Relaxed structures from a DFT study of interstitial Pd in B4C (Cm)

They can include metastable forms and reference structures, such as a clean host or a free molecule. Learned potentials proposed many of the starting structures, and made any amorphous part.

A periodic cell (B96C24Pd, charge +2), relaxed in DD-RSH-CAM with forces of up to 0.25 eV/Å left:
121
Lattice="-4.8622 0 8.8409 -8.7521 -5.594 -0.0004 8.7521 -5.594 0.0004" pbc="T T T"
C -2.675 -8.417 0.009
B -0.007 -5.616 0.048
B -4.378 -2.819 0.024
B 4.368 -2.806 0.034
B -0.009 -0.021 0.005
B 0.856 -9.771 0.526
B 0.869 -7.056 0.526
B 5.244 -6.977 0.549
B 0.877 -4.174 0.529
B 0.855 -1.455 0.527
B -3.529 -6.969 0.562
B -3.524 -4.254 0.55
B 5.234 -4.248 0.557
B -6.393 -6.514 1.339
B 2.384 -6.522 1.343
B -6.388 -4.714 1.337
B 2.385 -4.718 1.346
B -0.591 -10.292 1.437
B -2.014 -9.306 1.365
B -2.006 -7.506 1.365
B 3.804 -7.5 1.449
B -2.002 -3.726 1.358
B -2.004 -1.926 1.351
B -0.591 -0.925 1.438
B -4.967 -7.494 1.461
B -0.568 -6.523 1.462
B -0.565 -4.703 1.456
B -4.962 -3.721 1.457
B 3.793 -3.72 1.454
B 0.928 -9.779 2.27
B -3.441 -6.98 2.306
B 0.953 -7.043 2.273
B -3.436 -4.239 2.289
B 0.956 -4.193 2.27
B 5.31 -4.237 2.296
B -3.431 -1.392 2.289
B 0.926 -1.442 2.265
B -2.57 -8.404 2.818
B -6.973 -5.613 2.759
B 1.834 -5.621 2.785
B -2.562 -2.816 2.805
B -4.375 -8.417 2.921
B -8.751 -5.611 2.91
B 0.068 -5.612 2.908
B -4.355 -2.812 2.919
C 1.081 -8.409 3.099
C -3.27 -5.598 3.123
C 5.453 -5.611 3.108
C 1.065 -2.825 3.077
B -0.285 -2.773 3.523
B -0.271 -8.433 3.551
B -4.632 -5.633 3.599
B 4.104 -5.625 3.564
C -6.039 -5.614 4.017
C -1.602 -8.409 4.092
C 2.764 -5.634 4.081
C -1.6 -2.785 4.082
C -5.147 -8.471 4.384
B 1.921 -8.401 4.427
C -9.472 -5.607 4.407
B -2.304 -5.588 4.373
C -0.62 -5.602 4.388
B 1.867 -2.859 4.415
C -5.082 -2.81 4.401
B -2.444 -0.014 4.428
B -1.466 -7.054 4.937
B -6.088 -7 4.909
B 2.812 -6.976 4.947
B -5.994 -4.251 4.917
B 2.78 -4.291 4.939
B -1.475 -4.133 4.929
B -1.567 -9.765 4.957
B -1.577 -1.444 4.956
B -4.631 -7.724 5.74
B -4.376 -3.587 5.746
B -4.461 -9.386 5.792
B -8.844 -6.511 5.78
B 0.008 -6.505 5.778
B -8.819 -4.716 5.778
B -0.016 -4.728 5.762
B -4.441 -1.871 5.782
B -3.005 -10.301 5.865
B -7.458 -7.531 5.863
B 1.394 -7.501 5.862
B -2.699 -6.398 5.883
Pd -4.553 -5.754 5.9
B -2.828 -4.615 5.859
B -7.397 -3.722 5.867
B 1.363 -3.74 5.866
B -3.013 -0.912 5.867
B -1.499 -9.773 6.706
B -1.391 -7.042 6.728
B 2.883 -6.984 6.707
B 2.849 -4.283 6.714
B -1.404 -4.148 6.733
B -1.508 -1.431 6.71
B -6.013 -7.048 6.76
B -5.926 -4.219 6.758
B -5.045 -8.467 7.249
B -9.396 -5.606 7.227
B -0.526 -5.599 7.243
B -4.986 -2.796 7.229
B -11.182 -5.605 7.339
B -6.851 -8.459 7.363
B -2.288 -5.575 7.393
B -6.798 -2.796 7.352
C -1.353 -8.406 7.543
C 3.016 -5.633 7.528
C -1.338 -2.792 7.544
C -5.825 -5.608 7.644
B -2.704 -8.429 8.021
B -2.686 -2.793 8.025
B -7.166 -5.627 8.1
B 1.698 -5.628 8.065
C -4.06 -8.411 8.494
C -8.506 -5.614 8.541
C -4.038 -2.815 8.506
C 0.36 -5.608 8.553
C -11.904 -5.612 8.818
C -3.113 -5.606 8.829
C -7.518 -2.816 8.834

A periodic cell (B96C24Pd, charge +1, net moment 1 μB), relaxed in DD-RSH-CAM with forces of up to 0.22 eV/Å left:
121
Lattice="-4.8622 0 8.8409 -8.7521 -5.594 -0.0004 8.7521 -5.594 0.0004" pbc="T T T"
B 0.861 -9.726 0.507
B 0.861 -7.055 0.507
B 5.257 -6.955 0.514
B -3.423 -6.94 0.468
B 5.331 -4.251 0.471
B -3.496 -4.233 0.512
B 0.829 -4.189 0.488
B 0.832 -1.407 0.489
B -1.957 -9.277 1.325
B -1.956 -7.51 1.321
B -6.339 -6.308 1.31
B 2.402 -4.883 1.306
B -1.999 -3.7 1.336
B -1.996 -1.9 1.334
B -0.565 -10.253 1.412
B 3.818 -7.494 1.426
B -4.804 -7.157 1.376
B 2.361 -6.586 1.361
B -0.569 -6.524 1.415
B -0.588 -4.704 1.417
B -6.391 -4.605 1.358
B 3.951 -4.027 1.379
B -4.937 -3.688 1.428
B -0.587 -0.886 1.419
Pd 2.445 -2.803 1.638
B -3.364 -9.834 2.27
B 0.918 -9.731 2.271
B 0.916 -7.048 2.27
B 5.329 -6.964 2.267
B -7.884 -6.944 2.307
B -3.364 -6.945 2.268
B -3.425 -4.222 2.265
B 0.867 -4.243 2.303
B -2.526 -8.389 2.781
B 1.788 -5.646 2.8
B -6.962 -5.54 2.8
B -2.564 -2.797 2.785
B -4.292 -8.387 2.902
B -0.007 -5.634 2.909
B -8.757 -5.549 2.909
B -4.349 -2.795 2.898
C 1.067 -8.389 3.109
C -3.27 -5.583 3.102
C 5.481 -5.602 3.105
C 1.03 -2.792 3.15
B -4.632 -5.594 3.546
B -0.269 -8.392 3.599
B 4.12 -5.595 3.551
B -0.328 -2.8 3.563
C -1.61 -8.391 4.087
C -5.979 -5.587 4.055
C 2.771 -5.599 4.055
C -1.645 -2.796 4.09
B -6.815 -8.391 4.443
C -5.058 -8.391 4.382
B -11.174 -5.597 4.426
C -9.46 -5.582 4.397
B -2.424 -5.591 4.426
C -0.711 -5.606 4.396
B -6.798 -2.797 4.41
C -5.073 -2.797 4.381
B -1.562 -9.748 4.946
B -5.928 -6.95 4.922
B -1.564 -7.035 4.945
B 2.826 -6.955 4.929
B -5.927 -4.232 4.928
B -1.56 -4.159 4.948
B 2.821 -4.238 4.923
B -1.56 -1.435 4.948
B -4.423 -9.294 5.744
B -4.42 -7.495 5.741
B -4.425 -3.7 5.747
B -4.422 -1.901 5.746
B -2.999 -10.275 5.848
B -7.373 -7.475 5.848
B 1.379 -7.478 5.84
B -8.804 -6.494 5.758
B -0.054 -6.5 5.754
B -8.803 -4.694 5.753
B -0.049 -4.7 5.755
B -7.376 -3.704 5.841
B -3.001 -6.501 5.85
B -2.999 -4.684 5.853
B 1.377 -3.707 5.851
B -3.002 -0.903 5.855
B -1.482 -9.76 6.69
B -5.85 -6.966 6.668
B -1.485 -7.02 6.689
B 2.9 -6.965 6.676
B -5.856 -4.223 6.673
B -1.479 -4.172 6.692
B 2.9 -4.219 6.669
B -1.482 -1.42 6.691
B -4.981 -8.39 7.186
B -9.36 -5.589 7.204
B -0.607 -5.599 7.203
B -4.995 -2.798 7.182
B -6.762 -8.388 7.309
B -11.161 -5.582 7.32
B -2.407 -5.603 7.321
B -6.781 -2.796 7.315
C -1.345 -8.39 7.515
C -5.709 -5.601 7.489
C 3.046 -5.584 7.49
C -1.336 -2.795 7.511
B -7.058 -5.564 7.935
B 1.697 -5.625 7.934
B -2.696 -8.39 7.969
B -2.695 -2.796 7.97
C -4.042 -8.391 8.472
C -8.384 -5.567 8.466
C 0.37 -5.621 8.464
C -4.058 -2.795 8.466
B -4.872 -11.161 8.819
B -9.221 -8.393 8.832
C -7.467 -8.392 8.796
C -11.905 -5.568 8.798
B -4.875 -5.623 8.819
C -3.158 -5.621 8.794
B -9.227 -2.797 8.83
C -7.503 -2.797 8.809

A periodic cell (B96C24Pd), relaxed in DD-RSH-CAM with forces of up to 0.22 eV/Å left:
121
Lattice="-4.8622 0 8.8409 -8.7521 -5.594 -0.0004 8.7521 -5.594 0.0004" pbc="T T T"
B 0.859 -9.729 0.508
B 0.856 -7.054 0.507
B 5.254 -6.953 0.514
B -3.425 -6.942 0.478
B -3.501 -4.234 0.51
B 0.817 -4.178 0.493
B 5.327 -4.249 0.482
B 0.816 -1.415 0.494
B -1.957 -9.281 1.33
B -1.955 -7.506 1.325
B 2.353 -6.586 1.347
B -6.304 -6.308 1.306
B 2.452 -4.888 1.3
B -6.396 -4.61 1.347
B -2.004 -3.701 1.334
B -2.001 -1.9 1.333
B -0.566 -10.256 1.414
B 3.812 -7.493 1.423
B -4.803 -7.225 1.391
B -0.57 -6.519 1.418
B -0.588 -4.7 1.426
B 3.947 -3.959 1.394
B -4.943 -3.687 1.424
B -0.591 -0.887 1.427
Pd 2.334 -2.8 1.498
B 0.92 -9.736 2.265
B 0.917 -7.045 2.264
B 5.323 -6.964 2.265
B -3.366 -6.945 2.269
B -3.432 -4.224 2.261
B 0.869 -4.226 2.316
B 5.383 -4.24 2.272
B 0.864 -1.366 2.314
B -2.523 -8.389 2.782
B -6.958 -5.551 2.785
B 1.796 -5.638 2.783
B -2.572 -2.798 2.783
B -4.303 -8.387 2.873
B -8.752 -5.559 2.908
B 0.003 -5.627 2.909
B -4.353 -2.796 2.892
C 1.068 -8.39 3.101
C -3.266 -5.585 3.104
C 5.486 -5.601 3.106
C 1.004 -2.796 3.194
B -4.634 -5.606 3.522
B 4.117 -5.58 3.522
B -0.267 -8.392 3.59
B -0.333 -2.796 3.626
C -5.977 -5.587 4.047
C 2.774 -5.598 4.047
C -1.604 -8.391 4.089
C -1.671 -2.796 4.094
B -6.809 -8.393 4.447
C -5.064 -8.392 4.369
B 1.949 -8.391 4.407
B -11.173 -5.601 4.428
C -9.459 -5.583 4.396
B -2.423 -5.589 4.429
C -0.71 -5.606 4.395
C -5.079 -2.796 4.374
B -1.561 -9.75 4.946
B -5.926 -6.951 4.917
B -1.561 -7.033 4.946
B 2.823 -6.953 4.921
B -5.928 -4.234 4.92
B 2.826 -4.239 4.921
B -1.568 -4.155 4.954
B -1.565 -1.44 4.956
B -4.416 -9.293 5.737
B -4.414 -7.494 5.731
B -8.804 -4.698 5.75
B -4.426 -3.698 5.742
B -4.424 -1.901 5.739
B -2.996 -10.279 5.847
B 1.375 -7.477 5.835
B -8.803 -6.501 5.761
B -0.052 -6.494 5.751
B -0.05 -4.692 5.755
B -7.378 -3.707 5.837
B -7.364 -7.477 5.855
B -2.997 -6.501 5.851
B -3 -4.684 5.858
B 1.387 -3.706 5.86
B -3.001 -0.906 5.86
B -1.481 -9.765 6.69
B -5.841 -6.964 6.665
B -1.481 -7.016 6.69
B 2.895 -6.965 6.667
B -5.859 -4.222 6.666
B -1.482 -4.16 6.701
B 2.91 -4.219 6.669
B -1.483 -1.432 6.702
B -4.968 -8.388 7.178
B -9.358 -5.594 7.203
B -0.603 -5.591 7.202
B -5.001 -2.796 7.165
B -6.742 -8.387 7.313
B -11.159 -5.586 7.322
B -2.404 -5.599 7.324
B -6.783 -2.796 7.307
C -1.347 -8.39 7.511
C -5.706 -5.599 7.489
C 3.048 -5.586 7.489
C -1.336 -2.796 7.529
B -7.055 -5.569 7.94
B 1.699 -5.62 7.939
B -2.695 -8.389 7.975
B -2.653 -2.796 8.154
C -4.088 -2.794 8.432
C -4.042 -8.39 8.472
C -8.383 -5.571 8.468
C 0.372 -5.616 8.467
B -4.869 -11.169 8.822
B -9.163 -8.394 8.821
C -7.452 -8.393 8.79
C -11.899 -5.564 8.803
B -4.871 -5.612 8.824
C -3.149 -5.626 8.802
B -9.231 -2.796 8.829
C -7.508 -2.796 8.805

A periodic cell (B96C24Pd, charge -1, net moment 1 μB), relaxed in DD-RSH-CAM with forces of up to 0.14 eV/Å left:
121
Lattice="-4.8622 0 8.8409 -8.7521 -5.594 -0.0004 8.7521 -5.594 0.0004" pbc="T T T"
B -4.382 -8.395 0.034
B -4.378 -2.798 0.002
B 0.84 -9.725 0.509
B 0.841 -7.055 0.51
B 5.253 -6.96 0.516
B -3.442 -6.931 0.516
B 5.311 -4.259 0.519
B -3.499 -4.229 0.517
B 0.81 -4.175 0.496
B 0.806 -1.416 0.496
B -1.962 -9.279 1.328
B -1.961 -7.503 1.325
B -6.409 -6.297 1.332
B 2.351 -4.897 1.335
B -2.004 -3.696 1.321
B -2.003 -1.902 1.317
B -0.585 -10.259 1.413
B 3.809 -7.491 1.442
B 2.321 -6.602 1.359
B -0.587 -6.516 1.415
B -0.597 -4.696 1.418
B -6.43 -4.591 1.354
B -4.945 -3.692 1.445
B -0.601 -0.889 1.422
Pd 2.588 -2.798 1.469
B -4.81 -6.949 1.572
B 3.944 -4.233 1.578
B -3.299 -9.88 2.316
B 0.89 -9.735 2.272
B 0.888 -7.044 2.272
B 5.341 -6.952 2.274
B -3.302 -6.9 2.314
B -3.412 -4.233 2.274
B 0.889 -4.219 2.283
B 0.885 -1.37 2.281
B -2.509 -8.391 2.793
B 1.756 -5.645 2.819
B -6.996 -5.541 2.816
B -2.555 -2.796 2.783
B -4.286 -8.39 2.947
B -8.768 -5.566 2.914
B -0.015 -5.618 2.914
B -4.334 -2.795 2.899
C 1.067 -8.389 3.102
B -4.657 -5.83 3.11
C -3.202 -5.561 3.129
C 5.548 -5.623 3.132
B 4.092 -5.361 3.111
C 1.042 -2.794 3.129
B -0.257 -8.392 3.614
B -0.296 -2.797 3.601
C -5.909 -5.61 3.977
C 2.842 -5.581 3.981
C -1.596 -8.391 4.106
C -1.631 -2.796 4.095
B -6.799 -8.39 4.428
C -5.046 -8.392 4.408
C -9.466 -5.591 4.413
C -0.712 -5.598 4.414
B -6.769 -2.799 4.391
C -5.051 -2.799 4.367
B -2.433 -5.57 4.453
B -2.434 -0.026 4.454
B -5.917 -6.935 4.897
B 2.874 -6.924 4.873
B -5.879 -4.267 4.873
B 2.832 -4.253 4.898
B -1.562 -9.757 4.958
B -1.562 -7.025 4.956
B -1.555 -4.152 4.971
B -1.555 -1.442 4.972
B -4.415 -3.702 5.74
B -4.412 -1.901 5.736
B -4.432 -9.298 5.761
B -7.368 -7.473 5.833
B -4.428 -7.493 5.758
B 1.401 -7.471 5.805
B -8.8 -6.496 5.77
B -0.044 -6.498 5.758
B -8.795 -4.696 5.754
B -0.044 -4.7 5.767
B -7.354 -3.712 5.808
B 1.381 -3.709 5.834
B -3.002 -10.281 5.86
B -3.004 -6.497 5.862
B -2.995 -4.677 5.871
B -2.999 -0.911 5.876
B 2.904 -6.961 6.643
B -5.852 -4.227 6.644
B -1.48 -9.762 6.697
B -5.865 -6.962 6.665
B -1.482 -7.019 6.696
B -1.475 -4.168 6.718
B 2.882 -4.225 6.665
B -1.477 -1.424 6.719
B -5.008 -8.391 7.192
B -9.354 -5.588 7.216
B -0.601 -5.599 7.215
B -5.001 -2.797 7.159
B -6.799 -8.39 7.308
B -11.16 -5.581 7.333
B -2.407 -5.603 7.333
B -6.781 -2.795 7.282
C -1.362 -8.39 7.528
C -5.721 -5.594 7.485
C 3.029 -5.593 7.484
C -1.344 -2.796 7.544
B -2.718 -8.39 7.979
B -7.059 -5.573 7.969
B 1.693 -5.616 7.97
B -2.68 -2.795 8.11
C -4.093 -2.794 8.448
C -4.068 -8.39 8.473
C -8.39 -5.569 8.483
C 0.363 -5.618 8.484
C -7.533 -8.392 8.822
C -11.918 -5.556 8.807
B -4.887 -5.612 8.821
C -3.161 -5.631 8.808
B 3.863 -5.576 8.82
C -7.51 -2.797 8.793

A periodic cell (B96C24Pd, charge -2), relaxed in DD-RSH-CAM:
121
Lattice="-4.8622 0 8.8409 -8.7521 -5.594 -0.0004 8.7521 -5.594 0.0004" pbc="T T T"
B -8.74 -5.6 0.014
C -7.016 -5.6 0.004
B 0.966 -7.046 0.432
B 0.88 -9.76 0.537
B -3.477 -6.941 0.528
B 5.266 -6.931 0.489
B -3.504 -4.21 0.506
B 5.281 -4.219 0.499
B 0.944 -4.141 0.495
B 0.873 -1.45 0.553
B 2.47 -6.488 1.24
B -0.501 -4.633 1.239
B -1.973 -9.288 1.342
B -1.95 -7.494 1.343
B 2.451 -4.679 1.286
B -1.973 -3.647 1.253
B -1.989 -1.877 1.331
B -0.562 -10.282 1.435
B -4.936 -7.498 1.424
B 3.846 -7.463 1.379
B -6.384 -6.524 1.384
B -0.451 -6.527 1.351
B -6.384 -4.706 1.361
B -4.961 -3.676 1.404
B 3.85 -3.7 1.398
B -0.569 -0.909 1.442
B 1.116 -7.109 2.139
B -3.478 -4.186 2.244
B 0.927 -9.766 2.301
B -3.443 -6.993 2.261
B 5.328 -6.946 2.251
B 1.034 -4.188 2.251
B 5.345 -4.211 2.256
B 0.895 -1.482 2.333
B 1.98 -5.609 2.702
B -2.522 -8.395 2.803
B -6.97 -5.613 2.81
B -2.551 -2.75 2.796
B -4.339 -8.398 2.891
B 0.351 -5.8 2.882
B -8.751 -5.598 2.916
B -4.358 -2.776 2.882
C -3.498 -5.621 3.042
C 1.038 -8.403 3.067
C 5.48 -5.58 3.083
Pd -1.424 -4.983 3.085
C 0.985 -2.868 3.163
B -4.78 -5.586 3.592
B 4.157 -5.576 3.597
B -0.272 -7.916 3.698
B -0.322 -3.249 3.895
C -1.638 -8.44 4.112
C -6.079 -5.577 4.141
C 2.816 -5.586 4.082
C -1.675 -2.668 4.127
C -0.256 -6.41 4.166
B -2.436 -11.165 4.437
C -5.078 -8.379 4.391
B 1.913 -8.369 4.392
C -9.456 -5.569 4.411
C -5.089 -2.781 4.39
B 1.94 -2.8 4.416
B -2.704 -5.634 4.506
B -1.569 -9.749 4.932
B -1.678 -7.067 4.923
B 2.816 -6.952 4.936
B 2.809 -4.221 4.945
B -5.946 -6.955 4.958
B -5.971 -4.201 4.955
B -1.623 -3.986 5.021
B -1.562 -1.37 4.952
B -0.003 -6.394 5.728
B -4.433 -9.28 5.76
B -4.435 -7.49 5.783
B -8.804 -6.468 5.772
B -8.813 -4.672 5.764
B -0.094 -4.489 5.783
B -4.454 -3.672 5.776
B -4.429 -1.885 5.764
B -3.004 -10.26 5.864
B -7.37 -7.462 5.865
B 1.375 -7.461 5.884
B -3.027 -6.491 5.916
B -3.04 -4.633 5.879
B -7.399 -3.669 5.86
B 1.383 -3.652 5.899
B -3.003 -0.878 5.876
B -1.483 -9.739 6.691
B -10.236 -6.976 6.704
B -5.857 -6.961 6.694
B -1.465 -6.989 6.651
B 2.896 -6.952 6.69
B -5.874 -4.198 6.694
B 2.896 -4.211 6.698
B -1.517 -4.1 6.731
B -0.591 -5.518 7.145
B -4.98 -8.392 7.212
B -9.36 -5.566 7.216
B -4.994 -2.782 7.216
B -6.759 -8.372 7.341
B -11.16 -5.572 7.348
B -2.383 -5.557 7.308
B -6.779 -2.778 7.325
C -1.317 -8.351 7.497
C -5.706 -5.587 7.494
C 3.045 -5.586 7.524
C -1.345 -2.725 7.558
B -2.667 -8.397 7.931
B -7.045 -5.571 7.995
B 1.687 -5.581 7.956
B -2.687 -2.768 7.993
C -3.997 -8.431 8.46
C -8.393 -5.575 8.497
C 0.348 -5.571 8.46
C -4.03 -2.776 8.485
B -9.205 -8.371 8.836
C -7.481 -8.376 8.819
B -0.472 -8.369 8.812
B -4.794 -5.605 8.78
C -3.058 -5.585 8.768
C -7.507 -2.761 8.793

A periodic cell (B96C24Pd, charge -3, net moment 1 μB), relaxed in DD-RSH-CAM with forces of up to 0.12 eV/Å left:
121
Lattice="-4.8622 0 8.8409 -8.7521 -5.594 -0.0004 8.7521 -5.594 0.0004" pbc="T T T"
B -8.743 -5.601 0.016
C -7.014 -5.605 0
B 0.949 -7.046 0.444
B 0.888 -9.767 0.535
B -3.474 -6.948 0.513
B 5.257 -6.922 0.486
B -3.511 -4.196 0.497
B 5.277 -4.223 0.495
B 0.928 -4.141 0.508
B 0.88 -1.448 0.555
B 2.457 -6.487 1.242
B -0.53 -4.611 1.219
B -1.988 -3.632 1.246
B -1.973 -9.296 1.338
B -1.952 -7.504 1.33
B 2.437 -4.682 1.289
B -1.994 -1.868 1.329
B -0.552 -10.284 1.438
B -4.933 -7.498 1.416
B 3.836 -7.455 1.375
B -6.373 -6.526 1.384
B -0.465 -6.526 1.37
B -6.37 -4.713 1.354
B -4.967 -3.667 1.397
B 3.842 -3.701 1.398
B -0.564 -0.907 1.445
B 1.108 -7.117 2.149
B -3.438 -6.991 2.237
B 5.322 -6.941 2.247
B -3.483 -4.176 2.223
B -7.801 -4.186 2.297
B 1.015 -4.195 2.267
B 5.34 -4.205 2.252
B 0.907 -1.48 2.338
B 1.971 -5.611 2.708
B -2.521 -8.395 2.793
B -6.918 -5.616 2.817
B -2.561 -2.74 2.792
B -4.338 -8.388 2.884
B -8.726 -5.598 2.92
B -4.361 -2.775 2.879
B 0.355 -5.843 2.96
C -3.488 -5.608 2.951
Pd -1.41 -5.011 3.024
C 1.051 -8.426 3.063
C 5.479 -5.574 3.08
C 0.975 -2.869 3.168
B 4.157 -5.575 3.592
B -0.245 -7.942 3.729
B -4.597 -5.55 3.802
B -0.348 -3.291 3.87
C -1.644 -8.434 4.103
C -6.008 -5.576 4.138
C 2.821 -5.587 4.084
C -1.686 -2.671 4.116
C -0.206 -6.486 4.23
B -2.433 -11.163 4.434
C -5.084 -8.385 4.389
B 1.92 -8.372 4.394
C -9.451 -5.568 4.408
C -5.095 -2.778 4.393
B 1.931 -2.799 4.418
B -2.77 -5.584 4.502
B -1.576 -9.739 4.931
B -1.685 -7.028 4.885
B 2.822 -6.952 4.943
B 2.803 -4.221 4.946
B -1.563 -1.375 4.944
B -5.942 -6.948 4.958
B -5.976 -4.206 4.962
B -1.649 -4.017 4.993
B -4.439 -9.288 5.759
B -4.433 -7.503 5.781
B -8.806 -6.468 5.767
B 0.026 -6.385 5.769
B -8.815 -4.668 5.761
B -0.099 -4.502 5.788
B -4.462 -3.664 5.789
B -4.424 -1.885 5.77
B -3.005 -10.261 5.863
B -7.367 -7.457 5.864
B 1.392 -7.446 5.91
B -3.032 -6.495 5.901
B -3.071 -4.621 5.883
B -7.399 -3.659 5.861
B 1.371 -3.649 5.901
B -3.002 -0.877 5.873
B -1.473 -6.978 6.643
B -1.486 -9.736 6.69
B -10.237 -6.976 6.697
B -5.853 -6.963 6.691
B 2.913 -6.954 6.699
B -5.88 -4.197 6.701
B 2.889 -4.214 6.698
B -1.514 -4.097 6.715
B -4.982 -8.397 7.212
B -9.361 -5.565 7.212
B -0.618 -5.516 7.154
B -4.987 -2.782 7.225
B -6.76 -8.371 7.337
B -11.16 -5.572 7.344
B -2.409 -5.544 7.302
B -6.771 -2.773 7.332
C -1.326 -8.347 7.489
C -5.707 -5.592 7.496
C 3.038 -5.585 7.528
C -1.342 -2.723 7.548
B -2.672 -8.38 7.931
B 1.661 -5.601 7.905
B -7.041 -5.562 8.006
B -2.683 -2.784 7.984
C -4 -8.431 8.463
C -8.394 -5.57 8.492
C 0.336 -5.567 8.456
C -4.021 -2.776 8.491
B -9.209 -8.376 8.831
C -7.484 -8.388 8.809
B -0.481 -8.357 8.805
B -4.807 -5.607 8.79
C -3.075 -5.586 8.769
C -7.517 -2.743 8.787

A periodic cell (B96C24Pd, charge -4), relaxed in DD-RSH-CAM:
121
Lattice="-4.8622 0 8.8409 -8.7521 -5.594 -0.0004 8.7521 -5.594 0.0004" pbc="T T T"
B 0.865 -9.777 0.525
B -3.485 -6.95 0.506
B 0.916 -7.049 0.476
B 5.243 -6.904 0.475
B -3.517 -4.189 0.488
B 5.293 -4.242 0.473
B 0.919 -4.144 0.525
B 0.86 -1.433 0.541
B -0.56 -4.583 1.186
B -2.003 -3.618 1.23
B -1.98 -9.292 1.33
B -1.971 -7.504 1.327
B 2.429 -6.492 1.266
B -6.384 -4.716 1.343
B 2.412 -4.694 1.316
B -2.01 -1.858 1.327
B -0.568 -10.28 1.437
B -4.945 -7.502 1.403
B 3.821 -7.456 1.373
B -6.385 -6.522 1.371
B -0.497 -6.527 1.407
B -4.975 -3.671 1.386
B 3.836 -3.712 1.386
B -0.581 -0.904 1.441
B 1.072 -7.125 2.189
B -3.452 -6.989 2.227
B 5.306 -6.94 2.242
B -3.494 -4.178 2.213
B 5.331 -4.208 2.236
B -7.804 -4.188 2.295
B 0.98 -4.201 2.292
B 0.903 -1.475 2.328
B 1.929 -5.626 2.744
B -2.536 -8.398 2.775
B -6.91 -5.617 2.812
B -2.576 -2.736 2.788
B -4.347 -8.392 2.872
B -8.724 -5.597 2.912
C -3.473 -5.605 2.936
B -4.369 -2.78 2.872
Pd -1.376 -4.971 2.974
C 1.076 -8.445 3.088
B 0.32 -5.918 3.11
C 5.479 -5.571 3.076
C 0.976 -2.86 3.169
B 4.157 -5.57 3.585
B -0.194 -7.973 3.815
B -0.359 -3.284 3.835
B -4.533 -5.542 3.862
C -1.647 -8.414 4.064
C -5.979 -5.575 4.127
C 2.828 -5.592 4.093
C -1.692 -2.67 4.112
B -2.419 -11.154 4.421
C -5.08 -8.383 4.383
C -0.138 -6.572 4.438
C -9.44 -5.555 4.401
B -6.789 -2.795 4.396
C -5.076 -2.79 4.392
B 1.93 -2.793 4.42
B -2.762 -5.576 4.486
B -1.677 -6.994 4.843
B -1.573 -9.713 4.917
B 2.812 -4.215 4.943
B -1.545 -1.368 4.932
B 2.869 -6.963 4.952
B -5.93 -6.942 4.952
B -5.952 -4.218 4.968
B -1.641 -4.04 4.985
B -3 -10.258 5.848
B -4.434 -9.286 5.755
B -4.418 -7.507 5.773
B -8.791 -6.449 5.76
B -8.809 -4.645 5.757
B -0.095 -4.485 5.837
B -4.44 -3.674 5.789
B -4.378 -1.902 5.77
B -7.354 -7.444 5.86
B -3.002 -6.508 5.872
B 0.166 -6.289 5.941
B -3.073 -4.633 5.867
B -7.373 -3.65 5.865
B 1.375 -3.629 5.909
B -2.977 -0.875 5.857
B 1.474 -7.427 5.964
B -1.49 -9.724 6.68
B -10.221 -6.963 6.686
B -5.841 -6.966 6.687
B -1.445 -6.953 6.657
B -5.862 -4.2 6.711
B 2.894 -4.228 6.688
B -1.523 -4.092 6.719
B -5.743 -1.368 6.701
B -4.978 -8.401 7.208
B -9.358 -5.549 7.202
B -0.691 -5.499 7.241
B -4.94 -2.793 7.224
B -6.753 -8.374 7.332
B -11.164 -5.566 7.33
B -2.448 -5.55 7.31
B -6.727 -2.776 7.346
C -1.337 -8.341 7.486
B 1.448 -5.766 7.469
C -5.705 -5.602 7.499
C 2.957 -5.602 7.49
C -1.341 -2.707 7.536
B -2.677 -8.354 7.951
B -7.038 -5.556 8.013
B -2.672 -2.785 7.989
C -4.009 -8.425 8.473
C -8.396 -5.565 8.485
C 0.332 -5.569 8.457
C -4.002 -2.783 8.506
B -9.209 -8.382 8.822
C -7.483 -8.391 8.803
B -0.486 -8.352 8.801
C -11.907 -5.6 8.821
B -4.825 -5.61 8.809
C -3.104 -5.593 8.79
B 3.804 -5.595 8.837
C -7.517 -2.725 8.786
